DFT results

SrSn8 (space group I4/mmm)
functional: r2SCAN
Sn 5s PDOS per atom integrated over occupied states: 1.7
barycentre of the filled part of the Sn 5s band referenced to the Fermi energy: -6.63 eV
Sn 5p PDOS per atom integrated over occupied states: 2.4
barycentre of the filled part of the Sn 5p band referenced to the Fermi energy: -3.04 eV

Ir5ZnGa4 (space group P4/mmm)
functional: r2SCAN
Ir 5d PDOS per atom integrated over occupied states: 8.2
barycentre of the filled part of the Ir 5d band referenced to the Fermi energy: -3.40 eV
Zn 3d PDOS per atom integrated over occupied states: 10
barycentre of the filled part of the Zn 3d band referenced to the Fermi energy: -7.35 eV
Ga 4s PDOS per atom integrated over occupied states: 1.0
barycentre of the filled part of the Ga 4s band referenced to the Fermi energy: -8.63 eV

γ-ferric oxyhydroxide (space group Cmc21)
functional: r²SCAN+U+rVV10
Fe 3d PDOS per atom integrated over occupied states: 5.6
centre of gravity of the occupied Fe 3d states with respect to the top of the valence band: -5.68 eV
O 2p PDOS per atom integrated over occupied states: 5.2
centre of gravity of the occupied O 2p states with respect to the top of the valence band: -3.22 eV
H 1s PDOS per atom integrated over occupied states: 0.3
centre of gravity of the occupied H 1s states with respect to the top of the valence band: -6.51 eV

C9H11MnN9O2 (space group C2/c)
functional: r²SCAN+rVV10
Mn 3d PDOS per atom integrated over occupied states: 5.2
centre of gravity of the occupied Mn 3d states with respect to the top of the valence band: -1.91 eV
C 2p PDOS per atom integrated over occupied states: 2.6
centre of gravity of the occupied C 2p states with respect to the top of the valence band: -5.90 eV
O 2p PDOS per atom integrated over occupied states: 4.4
centre of gravity of the occupied O 2p states with respect to the top of the valence band: -5.90 eV

La4In5Ge2 (space group P2/m)
functional: r2SCAN
La 5d PDOS per atom integrated over occupied states: 2.1
barycentre of the filled part of the La 5d band referenced to the Fermi energy: -1.70 eV
La 4f PDOS per atom integrated over occupied states: 0.1
barycentre of the filled part of the La 4f band referenced to the Fermi energy: -1.37 eV
In 5s PDOS per atom integrated over occupied states: 1.1
barycentre of the filled part of the In 5s band referenced to the Fermi energy: -5.26 eV

Sc6Mg5Tl (space group Cmmm)
functional: r2SCAN
Sc 3d PDOS per atom integrated over occupied states: 2.0
barycentre of the filled part of the Sc 3d band referenced to the Fermi energy: -1.00 eV
Tl 6s PDOS per atom integrated over occupied states: 1.5
barycentre of the filled part of the Tl 6s band referenced to the Fermi energy: -7.14 eV
Tl 6p PDOS per atom integrated over occupied states: 3.3
barycentre of the filled part of the Tl 6p band referenced to the Fermi energy: -2.07 eV

Fe(SeO4)F (space group P-1)
functional: r²SCAN+U
F 2p PDOS per atom integrated over occupied states: 5.7
centre of gravity of the occupied F 2p states with respect to the top of the valence band: -3.09 eV

(C2H10N2)(C4H2O4) (space group P-1)
functional: r²SCAN+rVV10
C 2p PDOS per atom integrated over occupied states: 2.6
centre of gravity of the occupied C 2p states with respect to the top of the valence band: -4.96 eV
H 1s PDOS per atom integrated over occupied states: 0.6
centre of gravity of the occupied H 1s states with respect to the top of the valence band: -5.95 eV
O 2p PDOS per atom integrated over occupied states: 4.7
centre of gravity of the occupied O 2p states with respect to the top of the valence band: -2.39 eV

PbCu2SiS4 (space group P3221)
functional: r2SCAN
S 3p PDOS per atom integrated over occupied states: 4.8
centre of gravity of the occupied S 3p states with respect to the top of the valence band: -3.90 eV

K2Li3GaO4 (space group P21/c)
functional: r2SCAN
K 3p PDOS per atom integrated over occupied states: 5.9
centre of gravity of the occupied K 3p states with respect to the top of the valence band: -12.40 eV
Ga 4s PDOS per atom integrated over occupied states: 0.5
centre of gravity of the occupied Ga 4s states with respect to the top of the valence band: -4.47 eV
Ga 4p PDOS per atom integrated over occupied states: 0.8
centre of gravity of the occupied Ga 4p states with respect to the top of the valence band: -2.36 eV

Au3In2Sb2 (space group C2/m)
functional: r2SCAN
Au 5d PDOS per atom integrated over occupied states: 9.6
barycentre of the filled part of the Au 5d band referenced to the Fermi energy: -5.17 eV
In 5s PDOS per atom integrated over occupied states: 1.5
barycentre of the filled part of the In 5s band referenced to the Fermi energy: -5.18 eV
In 5p PDOS per atom integrated over occupied states: 1.9
barycentre of the filled part of the In 5p band referenced to the Fermi energy: -3.76 eV

Sc2BiAs (space group P63/mmc)
functional: r2SCAN
Sc 3d PDOS per atom integrated over occupied states: 1.8
barycentre of the filled part of the Sc 3d band referenced to the Fermi energy: -2.30 eV
Bi 6s PDOS per atom integrated over occupied states: 1.7
barycentre of the filled part of the Bi 6s band referenced to the Fermi energy: -10.79 eV
Bi 6p PDOS per atom integrated over occupied states: 3.9
barycentre of the filled part of the Bi 6p band referenced to the Fermi energy: -2.28 eV

Y2IrPtIn4 (space group Amm2)
functional: r2SCAN
In 5s PDOS per atom integrated over occupied states: 1.1
barycentre of the filled part of the In 5s band referenced to the Fermi energy: -6.14 eV
In 5p PDOS per atom integrated over occupied states: 2.2
barycentre of the filled part of the In 5p band referenced to the Fermi energy: -3.07 eV

NbPdPt6 (space group Fmmm)
functional: r2SCAN
Nb 4d PDOS per atom integrated over occupied states: 4.0
barycentre of the filled part of the Nb 4d band referenced to the Fermi energy: -3.55 eV
Pd 4d PDOS per atom integrated over occupied states: 9.2
barycentre of the filled part of the Pd 4d band referenced to the Fermi energy: -3.22 eV
Pt 5d PDOS per atom integrated over occupied states: 8.9
barycentre of the filled part of the Pt 5d band referenced to the Fermi energy: -3.45 eV

CuAgAl (space group P21/m)
functional: r2SCAN
Cu 3d PDOS per atom integrated over occupied states: 9.8
barycentre of the filled part of the Cu 3d band referenced to the Fermi energy: -3.25 eV
Ag 4d PDOS per atom integrated over occupied states: 9.8
barycentre of the filled part of the Ag 4d band referenced to the Fermi energy: -5.74 eV
Al 3p PDOS per atom integrated over occupied states: 2.7
barycentre of the filled part of the Al 3p band referenced to the Fermi energy: -3.92 eV

TiZnSn (space group Cmmm)
functional: r2SCAN
Ti 3d PDOS per atom integrated over occupied states: 3.2
barycentre of the filled part of the Ti 3d band referenced to the Fermi energy: -1.61 eV
Zn 3d PDOS per atom integrated over occupied states: 10
barycentre of the filled part of the Zn 3d band referenced to the Fermi energy: -7.70 eV
Sn 5s PDOS per atom integrated over occupied states: 1.5
barycentre of the filled part of the Sn 5s band referenced to the Fermi energy: -8.18 eV

Y2Rh2Cu15 (space group R-3m)
functional: r2SCAN
Y 4d PDOS per atom integrated over occupied states: 2.2
barycentre of the filled part of the Y 4d band referenced to the Fermi energy: -2.86 eV
Rh 4d PDOS per atom integrated over occupied states: 8.6
barycentre of the filled part of the Rh 4d band referenced to the Fermi energy: -2.38 eV
Cu 3d PDOS per atom integrated over occupied states: 9.8
barycentre of the filled part of the Cu 3d band referenced to the Fermi energy: -3.13 eV

Sc4Pd7Ga6 (space group Im-3m)
functional: r2SCAN
Sc 3d PDOS per atom integrated over occupied states: 1.7
barycentre of the filled part of the Sc 3d band referenced to the Fermi energy: -2.22 eV
Pd 4d PDOS per atom integrated over occupied states: 9.2
barycentre of the filled part of the Pd 4d band referenced to the Fermi energy: -3.65 eV
Ga 4s PDOS per atom integrated over occupied states: 1.2
barycentre of the filled part of the Ga 4s band referenced to the Fermi energy: -6.65 eV

Ba4CoRe2O12 (space group R-3m)
functional: r²SCAN+U
Ba 5p PDOS per atom integrated over occupied states: 5.9
centre of gravity of the occupied Ba 5p states with respect to the top of the valence band: -10.97 eV
Co 3d PDOS per atom integrated over occupied states: 7.1
centre of gravity of the occupied Co 3d states with respect to the top of the valence band: -2.73 eV
Re 5d PDOS per atom integrated over occupied states: 3.8
centre of gravity of the occupied Re 5d states with respect to the top of the valence band: -5.36 eV

MgNiSnO4 (space group Imma)
functional: r²SCAN+U
Ni 3d PDOS per atom integrated over occupied states: 8.2
centre of gravity of the occupied Ni 3d states with respect to the top of the valence band: -2.65 eV
Sn 5s PDOS per atom integrated over occupied states: 0.6
centre of gravity of the occupied Sn 5s states with respect to the top of the valence band: -7.12 eV
Sn 5p PDOS per atom integrated over occupied states: 0.9
centre of gravity of the occupied Sn 5p states with respect to the top of the valence band: -4.83 eV

Mg3ZnGa3 (space group C2/m)
functional: r2SCAN
Zn 3d PDOS per atom integrated over occupied states: 9.9
barycentre of the filled part of the Zn 3d band referenced to the Fermi energy: -7.85 eV
Ga 4s PDOS per atom integrated over occupied states: 1.5
barycentre of the filled part of the Ga 4s band referenced to the Fermi energy: -6.45 eV
Ga 4p PDOS per atom integrated over occupied states: 3.1
barycentre of the filled part of the Ga 4p band referenced to the Fermi energy: -2.89 eV

CuFe2H2As2O10 (space group P-1)
functional: r²SCAN+U
Cu 3d PDOS per atom integrated over occupied states: 9.2
centre of gravity of the occupied Cu 3d states with respect to the top of the valence band: -3.17 eV
Fe 3d PDOS per atom integrated over occupied states: 5.7
centre of gravity of the occupied Fe 3d states with respect to the top of the valence band: -5.81 eV
H 1s PDOS per atom integrated over occupied states: 0.3
centre of gravity of the occupied H 1s states with respect to the top of the valence band: -7.85 eV

Ta5MnRu6 (space group Immm)
functional: r2SCAN
Ta 5d PDOS per atom integrated over occupied states: 3.8
barycentre of the filled part of the Ta 5d band referenced to the Fermi energy: -3.82 eV
Mn 3d PDOS per atom integrated over occupied states: 5.5
barycentre of the filled part of the Mn 3d band referenced to the Fermi energy: -3.31 eV
Ru 4d PDOS per atom integrated over occupied states: 7.3
barycentre of the filled part of the Ru 4d band referenced to the Fermi energy: -3.62 eV

Nb2ZnIn (space group P4/mmm)
functional: r2SCAN
Nb 4d PDOS per atom integrated over occupied states: 4.4
barycentre of the filled part of the Nb 4d band referenced to the Fermi energy: -2.02 eV
Zn 3d PDOS per atom integrated over occupied states: 9.9
barycentre of the filled part of the Zn 3d band referenced to the Fermi energy: -7.45 eV
In 5s PDOS per atom integrated over occupied states: 1.1
barycentre of the filled part of the In 5s band referenced to the Fermi energy: -6.76 eV